Simulation summary

Cu1 Rh3 Si4 Y2 in #115 by r²SCAN → mean Bader basin volume (Y) 14.7 Å³, mean Bader basin volume (Rh) 21.2 Å³, mean Bader basin volume (Cu) 14.0 Å³, mean Bader basin volume (Si) 14.1 Å³
Al2RhBr8 in C2/m by r2SCAN+rVV10 → formation energy -0.99 eV per atom